First-principles data

Within TASK, low cristobalite (silica) is found to have a calculated widest gap near the Fermi level of 8.708 eV and a calculated gap between filled and empty levels of 8.708 eV. Experiment gives SiO2 (phase not stated) a band gap of 9.0 eV (300 K).